DFT results

When BaOsGeO$_6$ in P$\bar{3}$1c is calculated with evGW@r2SCAN, the calculated energy band gap is 1.6 eV.

We ran HSE on BaSrSeTe in R3m and found that its calculated energy band gap is 2.5 eV.

When CsKIn$_2$O$_2$ in Cm is calculated with B1WC, the calculated energy band gap is 1.4 eV.

When Zr$_8$Co$_2$N in C2/m (-1.2% uniaxial deformation along [010]) is calculated with GGA-PBEsol, the calculated energy band gap is 0.0 eV.

When ErTiSi in P4/nmm (+2.4% biaxial strain in the (110) plane, other dimensions held) is calculated with HSEsol, the calculated energy band gap is 0.0 eV.

We ran evGW0@r2SCAN on Ba$_2$HfOS$_3$ in Immm ((001) plane strained biaxially by +1%) and found that its calculated energy band gap is 3.3 eV.

When TaNbO in P4mm is calculated with LDA, the calculated energy band gap is 0.0 eV.

When GeSiC in I$\bar{4}$m2 is calculated with HSE (remark: doubtful), the calculated energy band gap is 0.2 eV.